Computed values

Within EDIP (force field), open-framework Si (Si24) is found to have an energy per atom referenced to the I-43m structure of -4.75 meV atom⁻¹.